Calculated properties

DFT-HSE06 run on Sr4CaTe5 [I4/mmm] finished: cell parameter a = 4.696 Å, c = 33.15 Å, theoretical density = 4.673 g/cc, avg. NN distance r_NN = 3.279 Å, shortest nearest-neighbor distance = 3.227 Å
DFT-PBEsol run on Ti3IrCo2 [P-3m1], Rh substituting for Co (site 2 of 3), 1 in 12 finished: cell parameter a = 4.252 Å, c = 10.40 Å, average of the 14 shortest interatomic distances from the doping site = 2.816 Å, change in average atomic volume = 0.656 %
DFT-HSE06 run on double perovskite Ba2InTaO6, Ca(Ba) center, with 25% calcium finished: cell parameter a = 8.221 Å, average of the 12 shortest interatomic distances from the doping site = 2.886 Å, change in average atomic volume = -2.480 %
DFT-PBEsol run on RhPd7 [Fm-3m], Cu(Rh) center, on 1 of 4 sublattice sites finished: cell parameter a = 7.720 Å, average of the 12 shortest interatomic distances from the doping site = 2.722 Å, change in average atomic volume = -0.245 %
DFT-r2SCAN run on Zr2Nb2Pd [I4/mmm] finished: cell parameter a = 3.367 Å, c = 16.79 Å
DFT-r2SCAN run on Cu3Al [I4/mmm] finished: cell parameter a = 3.604 Å, c = 7.424 Å
DFT-r2SCAN run on Al6BAs7 [R3m], Si(B) center, on 1 of 4 sublattice sites finished: cell parameter a = 3.964 Å, c = 67.65 Å, average distance from the dopant site to its nearest neighbor = 2.369 Å, change in average atomic volume = 1.221 %
DFT-r2SCAN run on In4BiTe3 [I4/mmm], I(Te) center (site 1 of 2), on 1 of 12 sublattice sites finished: cell parameter a = 6.270 Å, c = 12.50 Å, average of the 6 shortest interatomic distances from the doping site = 3.259 Å, change in average atomic volume = 1.390 %